{"compound": "cubic BaO(100) grown on orthorhombic Na3AgO2(001)", "method": "r2SCAN+rVV10", "work of separation [J m⁻²]": 0.805, "shortest interatomic distance across the interface [Å]": 2.22, "interfacial dipole [eV]": 0.818}
{"compound": "orthorhombic Y3TaO7(010) grown on HfO2(100) (Pca2_1)", "method": "r2SCAN+rVV10", "work of separation [J m⁻²]": 1.94, "shortest interatomic distance across the interface [Å]": 2.09, "interfacial dipole [eV]": -0.175}